Computed values

We ran LAK on r2SCAN geometries on an O atom (bonded to 2 In and 1 Ga; 2.70 Å from the defect) at an O vacancy holding one H (charge +1; as H on metal; the missing O was bonded to 1 In and 2 Ga; nearest metals Ga at 1.9 Å, In at 2.3 Å, Ga at 2.8 Å, In at 3.5 Å and In at 3.6 Å) in a-InGaO (In:Ga = 1:1) (remark: such values missed their lab check; a learned potential made the glass) and found that its quadrupole coupling C_Q of ¹⁷O is 5.33 MHz.
When an O atom (bonded to 5 Zn; 3.61 Å from the defect) at interstitial H (charge +1; as a hydroxyl; nearest metals Zn at 2.4 Å, Zn at 2.5 Å, In at 2.7 Å, In at 2.7 Å and Zn at 3.0 Å) in a-InZnO (In:Zn = 1:2) is calculated with HSE06 on r2SCAN geometries (remark: such values missed their lab check; a learned potential made the glass), the quadrupole coupling C_Q of ¹⁷O is 3.05 MHz.
When an O atom (bonded to 2 In and 2 Zn; 2.83 Å from the defect) at interstitial H (charge -1; as H on metal; nearest metals Zn at 1.6 Å, Zn at 1.7 Å, Zn at 2.7 Å, In at 2.9 Å and Zn at 3.2 Å) in a-InZnO (In:Zn = 1:3) is calculated with LAK on r2SCAN geometries (remark: such values missed their lab check; a learned potential made the glass; usually not the lowest form at this charge; includes a lasting rearrangement of the glass), the quadrupole coupling C_Q of ¹⁷O is 4.05 MHz.
When an O atom (bonded to 1 In, 1 Ga and 1 Zn; 2.96 Å from the defect) at an O vacancy (charge +2; the missing O was bonded to 1 In, 1 Ga and 1 Zn; nearest metals Ga at 2.2 Å, In at 2.5 Å, Zn at 2.6 Å, In at 3.1 Å and Ga at 3.5 Å) in amorphous In-Ga-Zn oxide (In:Ga:Zn = 3:2:1) is calculated with HSE06 on r2SCAN geometries (remark: such values missed their lab check; a learned potential made the glass), the quadrupole coupling C_Q of ¹⁷O is 4.79 MHz.
When an O atom (bonded to 3 Ga; 3.82 Å from the defect) at interstitial H (charge -1; as a hydroxyl; nearest metals Ga at 2.5 Å, Ga at 2.5 Å, Ga at 2.6 Å, Ga at 2.6 Å and Ga at 2.9 Å) in amorphous In-Ga oxide (In:Ga = 1:5) is calculated with LAK on r2SCAN geometries (remark: such values missed their lab check; a learned potential made the glass; metals trap two of the electrons, and in HSE06 such forms are almost never as stable as charge +1; includes a lasting rearrangement of the glass), the quadrupole coupling C_Q of ¹⁷O is 4.04 MHz.
When an O atom (neighbours Zn at 2.00 Å (which has 4 O), In at 2.03 Å (5 O), In at 2.23 Å (6 O), In at 2.39 Å (6 O); 2.11 Å from the defect) at an O vacancy (charge +2; the missing O was bonded to 4 In; nearest metals In at 1.8 Å, In at 2.4 Å, In at 2.9 Å, In at 3.0 Å and Zn at 3.2 Å) in a-InZnO (In:Zn = 5:1) is calculated with HSE06 on r2SCAN geometries (remark: such values missed their lab check; a learned potential made the glass), the quadrupole coupling C_Q of ¹⁷O is -1.78 MHz and the field-gradient asymmetry η is 0.18.
When an O atom (bonded to 2 In and 1 Zn; 3.79 Å from the defect) at interstitial H (charge -1; as a hydroxyl; nearest metals In at 2.4 Å, In at 2.5 Å, In at 2.6 Å, Zn at 2.6 Å and In at 2.9 Å) in a-InZnO (In:Zn = 2:1) is calculated with LAK on r2SCAN geometries (remark: such values missed their lab check; a learned potential made the glass; the structure isn't a minimum in HSE06; it may ionize in a larger cell; metals trap two of the electrons, and in HSE06 such forms are almost never as stable as charge +1; includes a lasting rearrangement of the glass), the quadrupole coupling C_Q of ¹⁷O is 4.12 MHz.
When an O atom (bonded to 1 In, 1 Ga and 2 Zn; 2.72 Å from the defect) at an O vacancy (charge 0; the missing O was bonded to 1 In, 1 Ga and 2 Zn; nearest metals Ga at 1.4 Å, Zn at 1.6 Å, Zn at 1.7 Å, In at 2.7 Å and Zn at 3.3 Å) in amorphous In-Ga-Zn-O (In:Ga:Zn = 5:1:6) is calculated with r²SCAN (remark: such values missed their lab check; a learned potential made the glass; the sign means little, as η is near 1), the quadrupole coupling C_Q of ¹⁷O is -2.43 MHz and the field-gradient asymmetry η is 0.92.
We ran LAK on r2SCAN geometries on an O atom (bonded to 1 In, 1 Ga and 1 Zn; to 2 In, 1 Ga and 1 Zn without the defect; 3.31 Å from the defect) at an O vacancy holding one H (charge -1; as H on metal; the missing O was bonded to 4 In; nearest metals In at 1.8 Å, In at 2.1 Å, In at 2.5 Å, In at 2.5 Å and Ga at 3.4 Å) in amorphous In-Ga-Zn-O (In:Ga:Zn = 4:1:1) (remark: such values missed their lab check; a learned potential made the glass; it may ionize in a larger cell; metals trap two of the electrons, and in HSE06 such forms are almost never as stable as charge +1) and found that its quadrupole coupling C_Q of ¹⁷O is 4.75 MHz.
We ran HSE06 on r2SCAN geometries on an O atom (bonded to 4 Zn; 3.65 Å from the defect) at an O vacancy (charge +2; the missing O was bonded to 2 Ga and 2 Zn; nearest metals Ga at 2.1 Å, Zn at 2.2 Å, Zn at 2.4 Å, Ga at 2.4 Å and Zn at 3.2 Å) in amorphous In-Ga-Zn-O (In:Ga:Zn = 2:1:3) (remark: such values missed their lab check; a learned potential made the glass) and found that its quadrupole coupling C_Q of ¹⁷O is 3.94 MHz.
When an O atom (bonded to 1 Ga and 3 Zn; 2.87 Å from the defect) at interstitial H (charge -1; as a hydroxyl; nearest metals Ga at 2.3 Å, Zn at 2.4 Å, Zn at 2.6 Å, Zn at 2.7 Å and Zn at 3.0 Å) in a-GaZnO (Ga:Zn = 1:2) is calculated with LAK on r2SCAN geometries (remark: such values missed their lab check; a learned potential made the glass; metals trap two of the electrons, and in HSE06 such forms are almost never as stable as charge +1; includes a lasting rearrangement of the glass), the quadrupole coupling C_Q of ¹⁷O is -3.03 MHz.
When an O atom (bonded to 3 In and 1 Ga; 2.95 Å from the defect) at interstitial H (charge +1; as a hydroxyl; nearest metals In at 2.3 Å, In at 2.5 Å, In at 2.8 Å, In at 2.8 Å and In at 2.8 Å) in a-InGaO (In:Ga = 2:1) is calculated with LAK on r2SCAN geometries (remark: such values missed their lab check; a learned potential made the glass), the quadrupole coupling C_Q of ¹⁷O is 3.17 MHz.
We ran HSE06 on r2SCAN geometries on an O atom (bonded to 2 In and 1 Ga; 3.29 Å from the defect) at an O vacancy (charge +2; the missing O was bonded to 1 In, 2 Ga and 1 Zn; nearest metals In at 2.0 Å, Ga at 2.3 Å, Zn at 2.4 Å, Ga at 2.4 Å and In at 2.7 Å) in amorphous In-Ga-Zn oxide (In:Ga:Zn = 1:3:2) (remark: such values missed their lab check; a learned potential made the glass; includes a lasting rearrangement of the glass) and found that its quadrupole coupling C_Q of ¹⁷O is 4.29 MHz.
We ran LAK on r2SCAN geometries on an O atom (bonded to 2 Ga and 1 Zn; 2.92 Å from the defect) at an O vacancy (charge 0; the missing O was bonded to 1 In, 1 Ga and 1 Zn; nearest metals Ga at 1.6 Å, Zn at 1.6 Å, In at 1.9 Å, Ga at 3.5 Å and Ga at 3.6 Å) in amorphous phase of InGaZnO₄ (3 K/ps quench) (remark: such values missed their lab check; a learned potential made the glass) and found that its quadrupole coupling C_Q of ¹⁷O is 4.78 MHz.
When an O atom (bonded to 3 In and 1 Zn; 3.00 Å from the defect) at an O vacancy holding one H (charge -1; as H on metal; the missing O was bonded to 2 In and 1 Ga; nearest metals In at 2.0 Å, Ga at 2.2 Å, In at 2.3 Å, In at 3.4 Å and Ga at 3.6 Å) in amorphous In-Ga-Zn-O (In:Ga:Zn = 3:1:1) is calculated with LAK on r2SCAN geometries (remark: such values missed their lab check; a learned potential made the glass; metals trap two of the electrons, and in HSE06 such forms are almost never as stable as charge +1; the sign means little, as η is near 1), the quadrupole coupling C_Q of ¹⁷O is -3.56 MHz.
When an O atom (bonded to 1 Ga and 3 Zn; 3.66 Å from the defect) at interstitial H (charge -1; as H on metal; nearest metals Ga at 1.6 Å, Ga at 2.7 Å, Zn at 2.8 Å, Zn at 3.0 Å and Ga at 3.0 Å) in amorphous Ga-Zn oxide (Ga:Zn = 2:1) is calculated with HSE06 on r2SCAN geometries (remark: such values missed their lab check; a learned potential made the glass; usually not the lowest form at this charge; includes a lasting rearrangement of the glass), the quadrupole coupling C_Q of ¹⁷O is -2.31 MHz.
When an O atom (bonded to 2 In and 2 Zn; 3.07 Å from the defect) at an O vacancy holding one H (charge +1; as H on metal; the missing O was bonded to 3 In and 1 Zn; nearest metals Zn at 1.9 Å, In at 2.1 Å, In at 2.2 Å, In at 2.8 Å and Zn at 3.0 Å) in amorphous In-Ga-Zn oxide (In:Ga:Zn = 5:1:3) is calculated with r²SCAN (remark: such values missed their lab check; a learned potential made the glass), the quadrupole coupling C_Q of ¹⁷O is 1.99 MHz and the field-gradient asymmetry η is 0.81.
When an O atom (bonded to 4 In at 2.15 to 2.37 Å) in a-InGaO (In:Ga = 3:1) (defect-free, quenched sample 6) is calculated with LAK on r2SCAN geometries (remark: such values missed their lab check; a learned potential made the glass), the quadrupole coupling C_Q of ¹⁷O is -2.17 MHz.
When an O atom (neighbours Ga at 1.86 Å (which has 4 O), Ga at 1.88 Å (4 O), Ga at 1.96 Å (5 O); 2.95 Å from the defect) at an O vacancy holding one H (charge -1; as H on metal; the missing O was bonded to 3 Ga; nearest metals Ga at 1.9 Å, Ga at 2.1 Å, Ga at 2.4 Å, Ga at 2.7 Å and Ga at 3.4 Å) in a-InGaO (In:Ga = 1:2) is calculated with r²SCAN (remark: such values missed their lab check; a learned potential made the glass; it may ionize in a larger cell; metals trap two of the electrons, and in HSE06 such forms are almost never as stable as charge +1), the quadrupole coupling C_Q of ¹⁷O is 6.23 MHz and the field-gradient asymmetry η is 0.65.
We ran LAK on r2SCAN geometries on an O atom (bonded to 1 In, 1 Ga and 2 Zn; 3.78 Å from the defect) at an O vacancy with one H 2.2 Å away (charge -1; as H on metal; the missing O was bonded to 2 In and 1 Zn; the metals nearest to the vacant site are Zn at 1.7 Å, In at 2.0 Å, In at 2.4 Å, Zn at 2.9 Å and Ga at 3.5 Å) in amorphous In-Ga-Zn-O (In:Ga:Zn = 2:1:2) (remark: such values missed their lab check; a learned potential made the glass; metals trap two of the electrons, and in HSE06 such forms are almost never as stable as charge +1) and found that its quadrupole coupling C_Q of ¹⁷O is -3.02 MHz.
When an O atom (bonded to 2 In and 2 Ga at 1.84 to 2.29 Å) in amorphous In-Ga-Zn-O (In:Ga:Zn = 2:3:1) (defect-free, quenched sample 6) is calculated with LAK on r2SCAN geometries (remark: such values missed their lab check; a learned potential made the glass), the quadrupole coupling C_Q of ¹⁷O is 3.71 MHz.
We ran HSE06 on r2SCAN geometries on an O atom (neighbours Ga at 1.87 Å (which has 4 O), Ga at 1.88 Å (5 O), Ga at 1.89 Å (4 O); 2.45 Å from the defect) at an O vacancy (charge 0; the missing O was bonded to 2 Ga and 1 Zn; nearest metals Ga at 1.3 Å, Zn at 1.8 Å, Ga at 2.4 Å, Ga at 2.9 Å and Zn at 3.5 Å) in a-GaZnO (Ga:Zn = 5:1) (remark: such values missed their lab check; a learned potential made the glass) and found that its quadrupole coupling C_Q of ¹⁷O is 5.17 MHz and its field-gradient asymmetry η is 0.52.
When an O atom (bonded to 1 In and 3 Zn; 3.78 Å from the defect) at an O vacancy (charge +2; the missing O was bonded to 1 In, 1 Ga and 2 Zn; nearest metals Zn at 2.1 Å, Zn at 2.3 Å, Ga at 2.3 Å, In at 2.6 Å and Ga at 2.9 Å) in amorphous In-Ga-Zn oxide (In:Ga:Zn = 1:1:4) is calculated with LAK on r2SCAN geometries (remark: such values missed their lab check; a learned potential made the glass), the quadrupole coupling C_Q of ¹⁷O is 3.37 MHz.
When an O atom (bonded to 1 Ga and 3 Zn; 3.20 Å from the defect) at an O vacancy (charge +2; the missing O was bonded to 4 Zn; nearest metals Zn at 2.1 Å, Zn at 2.4 Å, Zn at 2.5 Å, Zn at 2.5 Å and Zn at 3.0 Å) in a-GaZnO (Ga:Zn = 1:5) is calculated with LAK on r2SCAN geometries (remark: such values missed their lab check; a learned potential made the glass), the quadrupole coupling C_Q of ¹⁷O is 3.20 MHz.